Formula	Space group	System	Functional	Remark	Result
amorphous GaZnO_x (Ga/Zn = 2/1)	-	O atom (bonded to 2 Ga and 1 Zn; 3.22 Å from the defect) at an O vacancy holding two H (charge +2; as one H on metal and a hydroxyl; the missing O was bonded to 3 Ga; nearest metals Ga at 1.6 Å, Ga at 2.0 Å, Ga at 2.3 Å, Zn at 3.1 Å and Ga at 3.2 Å)	DFT-r2SCAN	such values missed their lab check; a learned potential made the glass	¹⁷O quadrupolar coupling constant C_Q 5.50 MHz; ηQ 0.27
dissociation of adsorbed Ir(C₂H₄) into adsorbed Ir and adsorbed C₂H₄ on the mixed Al/Ir-terminated IrAl(110) surface	-	-	RPBE//rev-vdW-DF2	no saddle was found on the path	barrier along the proposed path, relative to the adsorbed reactant 1.48 eV
wurtzite Al0.67Sc0.33N with Lu on 16.7% of the cation sites	-	stress-free, one quasi-random Al24Sc16Lu8N48 cell	DFT (LDA)	-	ε⊥^S (static, E ⊥ c) 10.58; low-frequency dielectric constant for E ∥ c, clamped cell 17.60
Ti2N	P42/mnm	O migration by the interstitial mechanism, in the fastest direction, along [001], under 1 bar of O2, as if the solution stayed dilute and no compound formed	r²SCAN + harmonic transition-state theory	not checked against measurements; one saddle of the network is mostly a move of host atoms, with an assumed prefactor; beyond the dilute limit, so only a formal value	base-10 logarithm of the permeability in atoms per meter per second at 100 °C 68.6; base-10 logarithm of the permeability in atoms per meter per second at 400 °C 45.8; base-10 logarithm of the permeability in atoms per meter per second at 800 °C 35.2
O-deficient Sn-doped monoclinic ZrO₂ (P21/c), 3.12% of cations replaced by Sn and 1.56% of O sites vacant without charge compensation	-	0 GPa, Zr₃₁SnO₆₃ quasirandom supercell, single configuration	DFT-PBEsol	not checked against measurements	⟨ε^S⟩, static relative permittivity 21.5; average high-frequency dielectric constant ε∞ 5.45; ε_min^S (static, smallest principal value) 17.7; middle eigenvalue of the static dielectric tensor at fixed strain 22.5; largest principal static εr at constant strain 24.2
six-coordinated surface site of ScF₃(100)	-	reaction Sc* + 3 F* + 2 Sn(acac)2(g) → Sc vacancy + ScF(acac)2(g) + 2 SnF(acac)(g) at a top Sc atom (originally bonded to 6 F), in-plane supercell area: 1.62 nm2	ωB97M-V//r²SCAN+rVV10	r2SCAN+rVV10 missed its lab check on which materials etch; includes a rearrangement of the surface; the vacancy's form may be peculiar to r2SCAN+rVV10	energy of the overall reaction per atom removed 2.97 eV
the gas-phase dissociative ionization e⁻ + NClBr → NBr + Cl⁺ + 2 e⁻	-	-	ωB97M-V//ωB97X-D3(BJ)	not checked against measurements	thermochemical onset at 0 K 15.07 eV
pristine Mo(110)	-	reaction C2H5S* + H2 → C2H6S + H* at a full inhibitor layer of diethyl sulfide (bound by Et2S → C2H5S* + C2H5*; 2.6 per nm²), 1.54 nm² periodic slab model	RPBE//r²SCAN+rVV10	r2SCAN+rVV10 missed its lab check on layers' densities and losses; the reference surface relaxed to a lower form; the saddle may be that of another motion	surface reaction barrier starting from the adsorbed state 0.80 eV; transition-state energy relative to the separated reactants 0.76 eV; highest barrier measured from an on-path minimum 1.70 eV
an adlayer of atomic H on Al-terminated NiAl(100)	-	1.0 nm² cell	harmonic free energies on optB88-vdW//rev-vdW-DF2	not checked against measurements; rough, and ignores reactions	steady coverage at thermodynamic equilibrium under 10 Pa H₂ at 200 °C 4.0 per nm²; steady coverage at thermodynamic equilibrium under 10 Pa H₂ at 300 °C 0.0 per nm²; steady coverage at thermodynamic equilibrium under 10 Pa H₂ at 400 °C 0.0 per nm²
gas-phase reaction [Mg(NEt2)2]2 → 2 Mg(NEt2)2	-	-	ωB97M-V//PBE0-D3(BJ)	not checked against measurements	dissociation enthalpy ΔH at 298 K 232.1 kJ mol⁻¹; Gibbs free energy of reaction at 298 K and 1 bar 162 kJ mol⁻¹; Gibbs free energy of reaction at 500 K and 1 bar 116 kJ mol⁻¹; Gibbs free energy of reaction at 700 K and 1 bar 71 kJ mol⁻¹
Al- and Ta-codoped o-Hf₀.₅Zr₀.₅O₂ (Pca2₁), Al at 3.12% and Ta at 3.12% of the cation sublattice	-	0 GPa, Hf₁₅Zr₁₅AlTaO₆₄ quasirandom supercell, single configuration	DFT (LDA)	-	⟨ε^S⟩, static relative permittivity 23.1; ε11^S (static, a = long axis) 20.1; ε22(0), electronic plus ionic, at fixed strain 25.3; static relative permittivity εr along the polar c-axis at constant strain 23.8
IGZO	P2/m	manganese dopant on a gallium site, Ga and Zn ordered in rows, charge +1, spin 3/2, about Cs symmetry, nucleus: Ga with 5 O at 1.86 to 2.17 Å, 3.36 Å from the atom with the most spin, mean of 2 alike	r²SCAN on HSE06 geometries	-	⁶⁹Ga nuclear quadrupole coupling eQV_zz/h 10.1 MHz; integrated spin magnetization in the atom's Voronoi volume 0.009 electrons
CH₃CHOH on Co(0001)	-	-	RPBE//rev-vdW-DF2	the same calculation in rev-vdW-DF2 missed its lab check	reaction energy to form it from the gases CH₄, H₂O and H₂ 2.91 eV
a-WO₃ surface (4.1 OH nm⁻²) representing the native oxide of tungsten	-	reaction MoOF4 → MoOF3* + F*, 1.46 nm² periodic slab, gas held at 10 Pa	transition-state theory on rev-vdW-DF2//r²SCAN+rVV10	this method missed its lab check on sticking probabilities; one patch of a glass that a learned potential made; other bonds change too; with estimated vibrations	decadic logarithm of the rate coefficient in s⁻¹ for reaction out of the adsorbed state at 250 °C 9.0
PEt3 adsorbed on α-cristobalite SiO2(101) with 4.9 single silanols per nm²	-	molecular adsorption, coverage 0.61 nm⁻²	ωB97M-V//r²SCAN+rVV10	the same calculation in r2SCAN+rVV10 missed its lab check	adsorption energy E_ads (negative = exothermic) -0.83 eV
α-Al₂O₃ (0001), clean surface	-	ligand transfer O* + CCl4 → O-CCl3* + Cl*, which hands Cl to a top Al atom (originally bonded to 3 O), in-plane supercell area: 1.37 nm2	RPBE//r²SCAN+rVV10	not checked against measurements; other bonds change too; the saddle may be that of another motion; this method's largest rise lies between other states	reverse activation barrier, Ea,rev 2.88 eV
amorphous mixed oxide of indium, gallium and zinc in the atomic proportions 1:3:2	-	O atom (bonded to 1 In and 2 Ga at 1.86 to 2.15 Å), undefected host, quenched structure no. 1	DFT-r2SCAN	such values missed their lab check; a learned potential made the glass	¹⁷O quadrupolar coupling constant C_Q 5.79 MHz; ηQ 0.40
gas-phase dissociative ionization e⁻ + MgCpH → MgH⁺ + Cp + 2 e⁻	-	-	CCSD(T)//ωB97X-D3(BJ)	not checked against measurements	thermochemical onset at 0 K 10.66 eV
2×1-reconstructed (100) face of germanium with each row consisting of identically oriented OH–Ge–Ge–H dimers	-	band of the Ge-H stretch of GeH bonded to three Ge (3 modes per cell) at the reacting site before the step O-H* + HfCl4 → O-HfCl3* + HCl, slab model with a cell area of 1.3 nm²	r²SCAN+rVV10	-	mean bond length ⟨r⟩ of the stretching bonds 1.539 Å; longitudinal Cartesian force constant between the bonded atoms 15.2 eV/Å²
glassy In₂O₃	-	O atom (bonded to 4 In; 2.67 Å from the defect) at an O vacancy (charge 0; the missing O was bonded to 4 In; nearest metals In at 1.6 Å, In at 2.1 Å, In at 2.1 Å and In at 2.7 Å)	HSE06 on r²SCAN geometries	such values missed their lab check; a learned potential made the glass; it may ionize in a larger cell	¹⁷O quadrupolar coupling constant C_Q 3.03 MHz
H/Ru(0001) (θ = 1 ML, fcc hollows)	-	reaction SiMe3(NMe2) → SiMe3* + NMe2* (SiMe3(NMe2) = (dimethylamino)trimethylsilane), 1.01 nm² periodic slab, gas held at 10 Pa	transition-state theory on rev-vdW-DF2//r²SCAN+rVV10	this method missed its lab check on sticking probabilities; another reaction may be faster; with estimated vibrations	decadic logarithm of the rate coefficient in s⁻¹ for reaction out of the adsorbed state at 250 °C -9.9
Cu	Fm-3m	free-standing 0.62 nm thick (111) film, 3 atomic layers, with 9 F atoms/nm² adsorbed in an ordered layer on the top face, 300 K, current along [1-21]	DFT-r2SCAN	not checked against measurements	width-normalized ballistic conductance 7.75 G₀/nm; specific ballistic conductance Gb/A 0.970 ×10¹⁵ S/m²; (G_bal/A)/(G_bal/A)_bulk 0.860; relative conductivity σ/σ_bulk (constant-τ approximation, same τ for both) 0.657; fraction of the adsorbate-free film's ballistic conductance along the same lattice direction 0.814
the reaction Mo(NH)(OH)* → Mo(NH)* + OH* on Mo/N-terminated β-Mo2N(001)	-	-	harmonic transition-state theory on RPBE//rev-vdW-DF2	the program warned about an electronic state	log10(kf/s⁻¹) at 200 °C -2.7; log10(kf/s⁻¹) at 300 °C 0.1; log10(kf/s⁻¹) at 400 °C 2.0; log10(k_rev/s⁻¹) at 300 °C, per site at unit coverages 11.8
ZrO₂:Sb (18.8 cat%) in the monoclinic P21/c phase with compensating V_O on 4.69% of sites	-	0 GPa, Zr₂₆Sb₆O₆₁ quasirandom supercell, single configuration	DFT-HSE06	not checked against measurements	pseudocubic lattice parameter, shortest axis 5.174 Å; intermediate pseudocubic lattice parameter 5.233 Å; max(apc, bpc, cpc) 5.418 Å
tetragonal perovskite barium titanate	-	sodium dopant on a barium site	DD-RSH-CAM	the perfect host is probably unstable at 0 K; this method missed its lab check	(-1/+1) CTL above the VBM 1.17 eV; (-1/+1) CTL below the CBM 3.18 eV
transition state for gas-phase ligand exchange between SiH₂I₂ and Al(C₂H₅)₃ to give SiHI₂CH₂CH₃ and AlH(C₂H₅)₂	-	singlet-state reaction	ωB97X-D3(BJ)	-	imaginary frequency ν‡ (absolute value) 98 cm-1; d(Si–Al) of the additional bond between the reactants 2.58 Å; MBO(Si–Al) for the additional bond between reactants 1 and 2 0.28; net Hirshfeld charge on the first reactant moiety -0.12 e
N replacing O in the TiN(001)/m-ZrO₂(010)/TiN(001) stack with 5.5 additional O per square nanometre	-	in the m-ZrO₂ dielectric, 10.0 Å from the terminating plane of the electrode at interface 1, first shell of 3 Zr, density per area 9.2×10¹³ cm⁻²	DFT-r2SCAN	one site in one model	stable charge state for EF at the electrode Fermi level -1 e; Bader electron transfer from the defect to the electrode -0.34; Bader effective charge of the N atom (negative = electrons gained) -1.61 e; shortest bond length of the N atom, to Zr 1.99 Å
tetragonal (P42/nmc) phase of Hf₀.₅Zr₀.₅O₂ doped with Mg on 3.12% of cation sites, with 1.56% of the O sites vacant for charge compensation	-	lattice-matched to the polar phase's (111) plane under +1% biaxial strain, own minimum-energy orientation, cation disorder from a single Zr₁₆Hf₁₅MgO₆₃ SQS	r²SCAN+rVV10	the tetragonal cell is distorted, and is tetragonal only on average	mean atomic charge of Mg from Bader analysis 1.77 e; mean atomic charge of Hf from Bader analysis 2.73 e; mean atomic charge of Zr from Bader analysis 2.69 e; mean atomic charge of O from Bader analysis -1.36 e
an interstitial O2 molecule in amorphous In-Zn oxide (In:Zn = 1:5)	-	-	DFT-r2SCAN	a learned potential made the glass; not checked against measurements, and a related check on crystals missed	standard deviation among sites neighboring voids of the -1/-2 charge-state transition level 0.40 eV
rhombohedral yttrium oxyfluoride	R3̄m	arsenic dopant on a fluorine site, each chemical potential set to the energy per atom of the pure element	DFT-HSE06	not checked against measurements	defect formation energy with EF halfway between the VBM and CBM 10.41 eV; thermodynamically stable charge state at EF = E_VBM + Eg/2 1 e; ΔEf(q = +4) with the Fermi energy at the VBM -1.73 eV; ΔEf(q = +2) with the Fermi energy at the VBM 3.87 eV; ΔEf(q = +1) with the Fermi energy at the VBM 7.09 eV; ΔEf(q = 0) with the Fermi energy at the VBM 10.53 eV
wurtzite GaN with a Sc cation site fraction of 25% and every dopant column along c fully occupied	-	σ = 0, Ga₃₆Sc₁₂N₄₈ cell, uniform +P → layered hexagonal → −P switching	r²SCAN+rVV10	not checked against measurements	energy barrier for polarization reversal 278.2 meV per formula unit; energy of the switched state referenced to the as-built state, dopants staying on the same sites -0.1 meV per formula unit
third transition state in the aqueous cleavage of the B-O bond of B(OH)2-OSi(OH)3 (a cluster model of borosilicate glass) by HF with H3PO4	-	3 further explicit waters, etchant at 1 mol/L, its parts already together, associative path; at this point: B-O breaks	ωB97M-V/SMD//B3LYP-D4	-	B(central)–O(leaving) Wiberg index 0.31; q_IAO(central B) 0.99 e; IAO partial charge of the leaving oxygen atom -0.83 e